Computed values

LDA run on PbTiO₃ perovskite, (111) film strained biaxially by +2%, Cm symmetry, apc ≤ bpc ≤ cpc, monodomain, 0 K, clamped lattice (remark: the same calculation in r2SCAN+rVV10 missed its lab check; the cell is polar, so this may be a frozen ferroelectric's response; r2SCAN+rVV10 missed a lab check of how strain shifts anatase's soft mode) finished: P_ind normal to the film (E = 1 MV/cm, softer sense) = 19.32 μC/cm², energy-storage density W at 1 MV/cm normal to the film in the softer sense = 10.23 J/cm³